Relaxed structures from a DFT study of the reaction O-AlH2(NMe3)* + H2O → O-AlH(OH)(NMe3)* + H2 (co-reactant's ligand exchange; following O-H* + AlH3(NMe3) → O-AlH2(NMe3)* + H2; the grafted Al is bonded to one O and one OH of the surface) on hydroxylated α-Al2O3(0001), with 15.3 bridging OH per nm²

They can include metastable forms, forms that only their symmetry keeps from distorting, and reference structures, such as a clean host or a free molecule. Many lattices were held, and may come from another functional. Learned potentials proposed many of the starting structures, and made any amorphous part.

A slab (50 Al, 3 C, 31 H, 1 N and 85 O atoms), relaxed in r2SCAN+rVV10 with the first 35 atoms held:
170
Lattice="12.5758 0 0 -6.2879 10.891 0 0 0 25" pbc="T T F"
Al 0.001 0 6
Al 8.085 1.556 6
Al 3.594 3.112 6
Al -0.897 4.668 6
Al 7.187 6.224 6
Al 2.696 7.78 6
Al -1.796 9.335 6
O 11.002 0.59 6.137
O 1.299 1.069 6.137
O 3.871 1.453 6.137
O 6.511 2.146 6.137
O 9.383 2.625 6.137
O -0.621 3.009 6.137
O 2.019 3.702 6.137
O 4.892 4.181 6.137
O 7.464 4.565 6.137
O -2.472 5.258 6.137
O 0.401 5.737 6.137
O 2.972 6.121 6.137
O 5.612 6.814 6.137
O -4.091 7.293 6.137
O -1.519 7.677 6.137
O 1.121 8.369 6.137
O 3.994 8.848 6.137
O 6.565 9.233 6.137
O -3.37 9.925 6.137
O -0.498 10.404 6.137
O 2.074 10.788 6.137
Al 5.39 1.038 7.002
Al 0.899 2.594 7.002
Al 8.984 4.149 7.002
Al 4.492 5.705 7.002
Al 0.001 7.261 7.002
Al -4.49 8.817 7.002
Al 3.594 10.373 7.002
Al 2.695 0.519 7.278
Al 10.78 2.074 7.278
Al 6.289 3.631 7.277
Al 1.798 5.189 7.28
Al -2.694 6.742 7.277
Al 5.389 8.298 7.28
Al 0.9 9.854 7.278
O 4.277 0.068 8.279
O 6.787 0.56 8.275
O 9.599 0.931 8.275
O -0.213 1.621 8.275
O 2.297 2.117 8.278
O 5.108 2.489 8.28
O 7.868 3.178 8.279
O 10.377 3.672 8.271
O 0.618 4.046 8.278
O 3.381 4.734 8.277
O 5.889 5.223 8.275
O 8.699 5.599 8.276
O -1.115 6.29 8.278
O 1.398 6.784 8.281
O 4.207 7.152 8.28
O 6.974 7.847 8.275
O -3.091 8.339 8.275
O -0.281 8.711 8.279
O 2.475 9.399 8.283
O 4.991 9.892 8.275
O -4.772 10.268 8.277
Al 0.002 0.001 9.149
Al 8.089 1.552 9.147
Al 3.595 3.114 9.143
Al -0.902 4.663 9.146
Al 7.186 6.224 9.145
Al -1.794 9.335 9.147
Al 2.698 7.778 9.171
Al 5.39 1.037 9.605
Al 0.899 2.598 9.61
Al 8.978 4.151 9.605
Al 4.491 5.71 9.605
Al -0.003 7.261 9.603
Al -4.492 8.818 9.605
Al 3.592 10.363 9.609
O -0.638 3.227 10.432
O 5.809 6.705 10.446
O 8.361 0.123 10.455
O 11.187 0.476 10.458
O 1.115 0.967 10.463
O 3.867 1.672 10.46
O 6.695 2.033 10.464
O 9.193 2.52 10.459
O 2.223 3.603 10.463
O 4.703 4.078 10.475
O 7.462 4.789 10.461
O -2.289 5.142 10.463
O 0.205 5.637 10.46
O 2.962 6.326 10.463
O 8.306 7.187 10.457
O -1.516 7.902 10.463
O 1.296 8.233 10.494
O 3.798 8.732 10.459
O 6.568 9.462 10.455
O -3.182 9.811 10.463
O -0.678 10.299 10.461
Al 2.695 0.508 11.393
Al 10.78 2.071 11.371
Al 6.297 3.627 11.382
Al 1.77 5.206 11.372
Al -2.688 6.736 11.381
Al 5.391 8.309 11.377
Al 0.912 9.848 11.374
Al 12.557 0.023 11.72
Al 8.064 1.581 11.714
Al 3.575 3.1 11.702
Al -0.913 4.672 11.715
Al 7.169 6.253 11.705
Al -1.813 9.352 11.707
Al 2.659 7.744 11.776
O 0.639 4.19 12.483
O 4.261 7.373 12.516
O 6.956 0.44 12.619
H 4.808 0.614 12.645
O 9.605 1.106 12.559
O -0.419 1.551 12.611
O 2.433 2.01 12.586
H 0.337 2.165 12.594
O 5.119 2.646 12.553
O 7.656 3.104 12.621
O -2.037 3.549 12.606
H 8.406 3.725 12.65
H 4.121 5.147 12.552
O 6.012 5.127 12.58
O 8.702 5.766 12.563
O -1.313 6.201 12.615
H -0.542 6.794 12.628
O 6.776 7.771 12.613
O -2.932 8.217 12.605
H 7.531 8.384 12.64
O -0.276 8.904 12.6
O 2.284 9.327 12.595
O 5.135 9.798 12.589
H 3.071 9.902 12.602
O -4.764 10.435 12.562
O -2.218 10.871 12.622
O 3.278 4.652 12.682
O 1.702 6.565 12.758
H 7.42 0.149 13.41
H -1.62 3.25 13.42
H 0.859 4.1 13.437
H 4.49 7.161 13.427
H -2.52 7.928 13.424
H -0.209 9.374 13.435
H 5.461 9.459 13.427
H 9.779 1.376 13.461
H 2.704 1.825 13.488
H 5.287 2.859 13.472
H 6.329 4.881 13.453
H 8.85 6.05 13.466
H -4.591 10.674 13.473
Al 2.469 5.718 14.137
H -0.081 7.5 14.519
H 1.998 8.717 14.565
O 1.718 4.257 14.825
H 3.902 6.132 14.789
H -0.32 6.064 15.515
C 0.121 7.064 15.496
H 1.219 4.287 15.64
C 2.164 8.321 15.569
N 1.577 6.974 15.675
H 3.241 8.248 15.737
H -0.334 7.677 16.289
H 1.725 8.988 16.326
C 1.892 6.443 17.008
H 2.966 6.258 17.074
H 1.359 5.507 17.186
H 1.594 7.159 17.787

A slab (50 Al, 3 C, 31 H, 1 N and 85 O atoms), relaxed in r2SCAN+rVV10 with the first 35 atoms held:
170
Lattice="12.5758 0 0 -6.2879 10.891 0 0 0 25" pbc="T T F"
Al 0.001 0 6
Al 8.085 1.556 6
Al 3.594 3.112 6
Al -0.897 4.668 6
Al 7.187 6.224 6
Al 2.696 7.78 6
Al -1.796 9.335 6
O 11.002 0.59 6.137
O 1.299 1.069 6.137
O 3.871 1.453 6.137
O 6.511 2.146 6.137
O 9.383 2.625 6.137
O -0.621 3.009 6.137
O 2.019 3.702 6.137
O 4.892 4.181 6.137
O 7.464 4.565 6.137
O -2.472 5.258 6.137
O 0.401 5.737 6.137
O 2.972 6.121 6.137
O 5.612 6.814 6.137
O -4.091 7.293 6.137
O -1.519 7.677 6.137
O 1.121 8.369 6.137
O 3.994 8.848 6.137
O 6.565 9.233 6.137
O -3.37 9.925 6.137
O -0.498 10.404 6.137
O 2.074 10.788 6.137
Al 5.39 1.038 7.002
Al 0.899 2.594 7.002
Al 8.984 4.149 7.002
Al 4.492 5.705 7.002
Al 0.001 7.261 7.002
Al -4.49 8.817 7.002
Al 3.594 10.373 7.002
Al 2.695 0.519 7.279
Al 10.78 2.074 7.278
Al 6.289 3.631 7.277
Al 1.798 5.189 7.28
Al -2.695 6.742 7.277
Al 5.389 8.298 7.28
Al 0.901 9.853 7.278
O 4.277 0.068 8.281
O 6.787 0.559 8.275
O 9.6 0.93 8.275
O -0.212 1.622 8.275
O 2.298 2.118 8.281
O 5.107 2.488 8.281
O 7.868 3.177 8.278
O 10.378 3.671 8.269
O 0.62 4.045 8.28
O 3.378 4.732 8.28
O 5.888 5.223 8.275
O 8.698 5.6 8.275
O -1.115 6.29 8.276
O 1.398 6.785 8.28
O 4.206 7.152 8.28
O 6.973 7.848 8.275
O -3.091 8.34 8.275
O -0.281 8.711 8.279
O 2.476 9.399 8.283
O 4.991 9.893 8.275
O -4.772 10.27 8.278
Al 0 0 9.149
Al 8.09 1.552 9.147
Al 3.597 3.114 9.148
Al -0.902 4.664 9.143
Al 7.185 6.224 9.145
Al -1.793 9.333 9.146
Al 2.697 7.778 9.172
Al 5.393 1.035 9.604
Al 0.898 2.6 9.611
Al 8.978 4.15 9.603
Al 4.49 5.711 9.607
Al -0.002 7.261 9.603
Al -4.493 8.818 9.605
Al 3.592 10.363 9.61
O -0.638 3.228 10.433
O 5.809 6.706 10.446
O 8.36 0.122 10.456
O 11.189 0.478 10.458
O 1.118 0.974 10.468
O 3.87 1.672 10.463
O 6.696 2.032 10.462
O 9.193 2.519 10.458
O 2.218 3.593 10.486
O 4.702 4.077 10.475
O 7.462 4.79 10.458
O -2.291 5.143 10.457
O 0.205 5.636 10.455
O 2.96 6.324 10.463
O 8.305 7.188 10.456
O -1.518 7.902 10.459
O 1.297 8.234 10.49
O 3.798 8.732 10.459
O 6.57 9.466 10.456
O -3.182 9.812 10.463
O -0.679 10.297 10.462
Al 2.695 0.509 11.377
Al 10.777 2.071 11.375
Al 6.301 3.629 11.378
Al 1.767 5.207 11.382
Al -2.691 6.736 11.379
Al 5.391 8.312 11.381
Al 0.913 9.845 11.377
Al 12.559 0.027 11.722
Al 8.064 1.578 11.715
Al 3.581 3.103 11.712
Al -0.922 4.673 11.705
Al 7.168 6.256 11.706
Al -1.812 9.346 11.708
Al 2.658 7.743 11.776
O 0.624 4.183 12.493
O 4.26 7.374 12.515
O 6.948 0.439 12.613
H 4.85 0.586 12.62
O 9.603 1.104 12.559
O -0.423 1.552 12.614
H 0.311 2.192 12.62
O 5.131 2.648 12.553
O 7.658 3.103 12.619
O -2.046 3.552 12.599
H 8.411 3.72 12.649
O 6.014 5.128 12.578
H 4.118 5.157 12.557
O 8.702 5.767 12.559
O -1.315 6.202 12.605
H -0.547 6.8 12.618
O 6.776 7.774 12.612
O -2.935 8.218 12.603
H 7.533 8.385 12.644
O -0.275 8.888 12.589
O 2.278 9.323 12.599
O 5.137 9.802 12.588
H 3.064 9.901 12.612
O -4.758 10.448 12.563
O -2.204 10.874 12.62
O 2.489 1.996 12.664
O 3.28 4.654 12.685
O 1.695 6.562 12.753
H 7.391 0.153 13.418
H 2.991 1.607 13.39
H -1.646 3.274 13.429
H 4.474 7.162 13.431
H -2.536 7.93 13.428
H 5.449 9.467 13.432
H 9.78 1.366 13.463
H 5.327 2.863 13.466
H 0.766 4.255 13.463
H 6.33 4.889 13.454
H 8.857 6.035 13.466
H -0.187 9.298 13.452
H -4.62 10.72 13.471
Al 2.452 5.746 14.159
H 2.012 3.495 14.627
H -0.187 7.341 14.572
H 1.821 8.71 14.604
H 3.901 6.163 14.774
O 1.638 4.341 14.889
C 0.076 6.902 15.533
H -0.273 5.869 15.553
C 2.026 8.305 15.596
N 1.541 6.918 15.678
H 3.108 8.31 15.747
H -0.396 7.469 16.348
H 1.553 8.921 16.375
C 1.908 6.36 16.991
H 1.507 5.352 17.075
H 2.997 6.316 17.065
H 1.514 6.998 17.794

A slab (50 Al, 3 C, 31 H, 1 N and 85 O atoms), relaxed in r2SCAN+rVV10 with the first 35 atoms held:
170
Lattice="12.5758 0 0 -6.2879 10.891 0 0 0 25" pbc="T T F"
Al 0.001 0 6
Al 8.085 1.556 6
Al 3.594 3.112 6
Al -0.897 4.668 6
Al 7.187 6.224 6
Al 2.696 7.78 6
Al -1.796 9.335 6
O 11.002 0.59 6.137
O 1.299 1.069 6.137
O 3.871 1.453 6.137
O 6.511 2.146 6.137
O 9.383 2.625 6.137
O -0.621 3.009 6.137
O 2.019 3.702 6.137
O 4.892 4.181 6.137
O 7.464 4.565 6.137
O -2.472 5.258 6.137
O 0.401 5.737 6.137
O 2.972 6.121 6.137
O 5.612 6.814 6.137
O -4.091 7.293 6.137
O -1.519 7.677 6.137
O 1.121 8.369 6.137
O 3.994 8.848 6.137
O 6.565 9.233 6.137
O -3.37 9.925 6.137
O -0.498 10.404 6.137
O 2.074 10.788 6.137
Al 5.39 1.038 7.002
Al 0.899 2.594 7.002
Al 8.984 4.149 7.002
Al 4.492 5.705 7.002
Al 0.001 7.261 7.002
Al -4.49 8.817 7.002
Al 3.594 10.373 7.002
Al 2.694 0.516 7.279
Al 10.779 2.072 7.28
Al 6.291 3.63 7.277
Al 1.797 5.192 7.275
Al -2.695 6.744 7.277
Al 5.39 8.298 7.281
Al 0.9 9.854 7.281
O 4.272 0.071 8.282
O 6.786 0.56 8.277
O 9.6 0.931 8.279
O -0.215 1.621 8.284
O 2.294 2.113 8.276
O 5.105 2.486 8.279
O 7.872 3.175 8.281
O 10.385 3.665 8.281
O 0.612 4.041 8.274
O 3.381 4.733 8.266
O 5.895 5.224 8.273
O 8.705 5.596 8.278
O -1.118 6.292 8.275
O 1.396 6.787 8.277
O 4.213 7.156 8.272
O 6.975 7.845 8.279
O -3.094 8.341 8.276
O -0.286 8.715 8.277
O 2.477 9.401 8.283
O 4.991 9.892 8.278
O -4.777 10.267 8.281
Al 3.593 3.117 9.129
Al -0.901 4.669 9.142
Al 7.195 6.221 9.149
Al 8.088 1.548 9.153
Al 2.704 7.785 9.175
Al -1.801 9.339 9.152
Al 6.285 10.884 9.156
Al 5.383 1.039 9.611
Al 0.899 2.582 9.599
Al 8.985 4.143 9.611
Al 4.506 5.711 9.59
Al -0.007 7.277 9.596
Al -4.496 8.815 9.613
Al 3.589 10.358 9.619
O 2.2 3.617 10.436
O 4.709 4.071 10.449
O 0.202 5.625 10.431
O 2.978 6.345 10.414
O 8.359 0.122 10.462
O 11.184 0.47 10.469
O 1.101 0.959 10.476
O 3.845 1.678 10.467
O 6.694 2.034 10.467
O 9.205 2.518 10.471
O -0.596 3.221 10.49
O 7.47 4.785 10.462
O -2.276 5.129 10.469
O 5.809 6.693 10.453
O 8.311 7.181 10.46
O -1.521 7.908 10.455
O 1.294 8.243 10.481
O 3.792 8.732 10.473
O 6.555 9.442 10.468
O -3.195 9.817 10.471
O -0.689 10.305 10.462
Al 1.797 5.255 11.267
Al 2.673 0.518 11.417
Al 10.788 2.061 11.397
Al 6.296 3.627 11.389
Al -2.673 6.737 11.379
Al 5.362 8.266 11.404
Al 0.904 9.851 11.385
Al 8.066 1.576 11.724
Al 3.584 3.116 11.671
Al -0.877 4.67 11.715
Al 7.181 6.241 11.712
Al -1.824 9.373 11.717
Al 6.24 10.851 11.722
Al 2.612 7.737 11.809
H 3.999 5.294 12.532
O 4.214 7.297 12.527
O 4.039 0.004 12.62
O 6.946 0.445 12.613
O 9.607 1.112 12.568
O 2.349 2.101 12.572
O 5.099 2.653 12.554
O 7.658 3.099 12.626
H 1.068 3.386 12.623
O -1.971 3.545 12.632
O 3.235 4.677 12.554
O 6.032 5.115 12.582
O 8.727 5.762 12.569
O -1.265 6.213 12.577
O 1.599 6.528 12.649
H -0.478 6.794 12.564
O 6.768 7.75 12.621
O -2.929 8.215 12.604
H 7.512 8.377 12.648
O -0.286 8.903 12.569
O 2.25 9.306 12.64
O 5.107 9.741 12.599
O -4.779 10.448 12.58
H 4.773 0.642 12.671
O -0.452 1.46 12.669
H 0.408 1.892 12.749
H 8.398 3.73 12.659
O 0.723 4.299 12.654
H 3.043 9.871 12.656
H 7.368 0.151 13.425
H -2.531 7.952 13.438
H 9.777 1.346 13.481
H 2.438 2.28 13.539
H 5.228 2.886 13.474
H -1.566 3.245 13.45
H 6.349 4.862 13.453
H 8.847 6.068 13.469
H 4.295 7.202 13.482
H -0.125 9.232 13.454
H 5.422 9.437 13.454
H -4.591 10.697 13.487
Al 2.027 5.283 13.972
H -0.335 7.405 14.469
H -1.173 5.236 14.576
O 2.134 3.609 14.761
H 3.212 6.104 14.798
H 1.186 7.854 15.258
H 2.816 3.606 15.436
C 0.267 7.271 15.363
H -0.308 3.972 15.505
C -0.607 5.022 15.481
N 0.617 5.847 15.49
H -0.293 7.609 16.246
H -1.223 5.248 16.363
C 1.285 5.658 16.793
H 2.22 6.217 16.8
H 1.496 4.598 16.932
H 0.627 6.009 17.598

A slab (50 Al, 3 C, 31 H, 1 N and 85 O atoms), relaxed in r2SCAN+rVV10 with the first 35 atoms held:
170
Lattice="12.5758 0 0 -6.2879 10.891 0 0 0 25" pbc="T T F"
Al 0.001 0 6
Al 8.085 1.556 6
Al 3.594 3.112 6
Al -0.897 4.668 6
Al 7.187 6.224 6
Al 2.696 7.78 6
Al -1.796 9.335 6
O 11.002 0.59 6.137
O 1.299 1.069 6.137
O 3.871 1.453 6.137
O 6.511 2.146 6.137
O 9.383 2.625 6.137
O -0.621 3.009 6.137
O 2.019 3.702 6.137
O 4.892 4.181 6.137
O 7.464 4.565 6.137
O -2.472 5.258 6.137
O 0.401 5.737 6.137
O 2.972 6.121 6.137
O 5.612 6.814 6.137
O -4.091 7.293 6.137
O -1.519 7.677 6.137
O 1.121 8.369 6.137
O 3.994 8.848 6.137
O 6.565 9.233 6.137
O -3.37 9.925 6.137
O -0.498 10.404 6.137
O 2.074 10.788 6.137
Al 5.39 1.038 7.002
Al 0.899 2.594 7.002
Al 8.984 4.149 7.002
Al 4.492 5.705 7.002
Al 0.001 7.261 7.002
Al -4.49 8.817 7.002
Al 3.594 10.373 7.002
Al 2.694 0.516 7.279
Al 10.779 2.072 7.28
Al 6.291 3.63 7.277
Al 1.797 5.192 7.275
Al -2.694 6.744 7.278
Al 5.39 8.298 7.281
Al 0.9 9.854 7.28
O 4.272 0.071 8.282
O 6.786 0.56 8.277
O 9.6 0.931 8.278
O -0.215 1.621 8.284
O 2.294 2.113 8.276
O 5.105 2.486 8.279
O 7.872 3.175 8.281
O 10.385 3.666 8.281
O 0.611 4.041 8.274
O 3.381 4.733 8.265
O 5.895 5.224 8.273
O 8.706 5.596 8.278
O -1.118 6.292 8.275
O 1.396 6.787 8.277
O 4.214 7.156 8.272
O 6.975 7.845 8.279
O -3.093 8.341 8.276
O -0.286 8.715 8.277
O 2.477 9.401 8.283
O 4.991 9.892 8.278
O -4.777 10.267 8.281
Al 3.593 3.117 9.129
Al -0.9 4.669 9.143
Al 7.195 6.221 9.149
Al 8.088 1.549 9.152
Al 2.704 7.785 9.175
Al -1.8 9.339 9.152
Al 6.285 10.884 9.156
Al 5.383 1.039 9.611
Al 0.899 2.581 9.599
Al 8.986 4.144 9.611
Al 4.506 5.71 9.589
Al -0.007 7.277 9.596
Al -4.496 8.815 9.613
Al 3.588 10.358 9.618
O 2.2 3.617 10.436
O 4.709 4.071 10.448
O 0.202 5.625 10.432
O 2.978 6.345 10.413
O 8.359 0.122 10.462
O 11.184 0.47 10.47
O 1.101 0.959 10.477
O 3.845 1.678 10.468
O 6.694 2.034 10.467
O 9.205 2.518 10.471
O -0.595 3.22 10.49
O 7.47 4.785 10.462
O -2.275 5.128 10.47
O 5.81 6.693 10.453
O 8.312 7.182 10.461
O -1.521 7.908 10.455
O 1.293 8.243 10.481
O 3.792 8.732 10.472
O 6.555 9.442 10.468
O -3.195 9.817 10.471
O -0.689 10.305 10.461
Al 1.797 5.255 11.268
Al 2.672 0.519 11.417
Al 10.788 2.061 11.397
Al 6.296 3.628 11.388
Al -2.673 6.737 11.379
Al 5.363 8.265 11.403
Al 0.904 9.85 11.386
Al 8.065 1.577 11.723
Al 3.585 3.117 11.671
Al -0.876 4.67 11.716
Al 7.182 6.241 11.711
Al -1.825 9.374 11.716
Al 6.239 10.85 11.724
Al 2.612 7.737 11.809
H 4 5.296 12.529
O 4.214 7.296 12.525
O 4.039 0.005 12.62
O 6.946 0.445 12.613
O 9.606 1.111 12.567
O 2.35 2.102 12.574
O 5.099 2.653 12.553
O 7.659 3.1 12.625
H 1.07 3.386 12.623
O -1.972 3.545 12.632
O 3.237 4.679 12.553
O 6.034 5.115 12.582
O 8.727 5.762 12.569
O -1.264 6.213 12.578
O 1.6 6.529 12.649
H -0.478 6.795 12.568
O 6.769 7.75 12.621
O -2.928 8.215 12.605
H 7.512 8.377 12.649
O -0.287 8.906 12.571
O 2.251 9.307 12.64
O 5.106 9.739 12.599
O -4.779 10.449 12.581
H 4.772 0.643 12.671
O -0.453 1.459 12.67
H 8.399 3.73 12.659
O 0.724 4.299 12.655
H 3.044 9.871 12.654
H 0.405 1.893 12.751
H 7.372 0.151 13.425
H -2.524 7.95 13.436
H 9.775 1.344 13.481
H 2.44 2.282 13.54
H 5.228 2.886 13.473
H -1.567 3.245 13.452
H 6.352 4.86 13.451
H 8.846 6.072 13.468
H 4.295 7.199 13.481
H -0.134 9.25 13.452
H 5.412 9.43 13.455
H -4.592 10.699 13.488
Al 2.034 5.285 13.973
H -0.267 7.436 14.473
H -1.163 5.276 14.568
O 2.144 3.612 14.76
H 3.219 6.116 14.793
H 1.24 7.848 15.306
H 2.82 3.608 15.442
C 0.309 7.279 15.38
H -0.326 3.991 15.494
C -0.606 5.047 15.476
N 0.632 5.849 15.497
H -0.267 7.615 16.255
H -1.223 5.278 16.356
C 1.291 5.633 16.801
H 2.245 6.16 16.811
H 1.464 4.566 16.937
H 0.645 6.005 17.606
